Simulation summary

Q: What does optB88-vdW//rev-vdW-DF2 give for *RuF5 + *Si → *RuF4 + *SiF on Ru(0001) (remark: the same calculation in rev-vdW-DF2 missed its lab check)?
A: The activation barrier from the separately adsorbed reactants is 0.43 eV.

Q: What does optB88-vdW//rev-vdW-DF2 give for the reaction HCOOH* + F* → HCOO* + HF* on Ir(111) precovered with 11.6 F per nm² (slab cell with a surface area of 1.03 nm²) (remark: the same calculation in rev-vdW-DF2 missed its lab check on clean surfaces' barriers; only an estimate, as no saddle converged)?
A: The activation barrier from the separately adsorbed reactants is 0.59 eV and the energy of the transition state less that on the clean surface, both relative to the gas is -0.14 eV.

Task: estimate the rev-vdW-DF2 result for the reaction MoF5* + Si* → MoF4* + SiF* on Mo(110) (remark: this method missed its lab check).
Answer: activation barrier from the separately adsorbed reactants 0.74 eV

Task: estimate the optB88-vdW//rev-vdW-DF2 result for *CH3C(CH)O + *O → *CH3C(C)O + *OH on Rh(111) (remark: the same calculation in rev-vdW-DF2 missed its lab check).
Answer: activation barrier from the separately adsorbed reactants 1.58 eV

Task: estimate the optB88-vdW//rev-vdW-DF2 result for the reaction Al(CH3CH(CH2)CH3)3* + TiBr4* → Al(CH3CH(CH2)CH3)3Br* + TiBr3* on Al-terminated γ-TiAl(110) (remark: the same calculation in rev-vdW-DF2 missed its lab check; the saddle is only one stage's, and another may be higher; DFT didn't follow the whole path).
Answer: activation barrier from the separately adsorbed reactants 0.38 eV

Q: What does optB88-vdW//rev-vdW-DF2 give for the elementary step Al(CH3)3* + TiI4* → Al(CH3)3I* + TiI3* on Al-terminated Al3Ti(110) (remark: the same calculation in rev-vdW-DF2 missed its lab check; close to its periodic image, so may depend on the cell's size; the path may rise further; a much lower path may exist; only an estimate, as no saddle converged)?
A: The activation barrier from the separately adsorbed reactants is 1.69 eV.

Q: What does optB88-vdW//rev-vdW-DF2 give for the Langmuir–Hinshelwood step N(CH3)2* + NH3* → HN(CH3)2* + NH2* on W(110) (remark: the same calculation in rev-vdW-DF2 missed its lab check)?
A: The activation barrier from the separately adsorbed reactants is 0.72 eV.